Computed values

Crystal & Symmetry & Method & Formation energy from the elements [eV per atom] \\
\hline
BiSbTe & Pnma & r²SCAN+rVV10 & -0.09 \\
silver(I) orthoborate (Ag$_{3}$BO$_{3}$) & R32 & r2SCAN & -0.97 \\